Simulation summary

Q: What does DD-PBE0 on HSE06 geometries give for Mn replacing Ga neighboring interstitial Be in wurtzite GaN (P6_3mc) (charge +2, spin 2, about Cs symmetry, nucleus: Mn with 4 N at 1.93 to 2.21 Å, part of the defect and with the most spin) (remark: transition-metal guests' couplings missed their lab check; the orbital term is left out, and may be large)?
A: The ⁵⁵Mn isotropic hyperfine coupling constant is -79.3 MHz and the uniaxial hyperfine parameter b of manganese-55 (defined by A∥ = a + 2b) is -21.7 MHz.

Q: What does PBEsol on HSE06 geometries give for Mn replacing In in zinc-blende InP (charge -1, spin 5/2, about Td symmetry, nucleus: Mn with 4 P at 2.48 Å, part of the defect and with the most spin) (remark: transition-metal guests' couplings missed their lab check; the orbital term is left out, and may be large)?
A: The ⁵⁵Mn isotropic hyperfine coupling constant is -54.2 MHz and the uniaxial hyperfine parameter b of manganese-55 (defined by A∥ = a + 2b) is 0.00 MHz.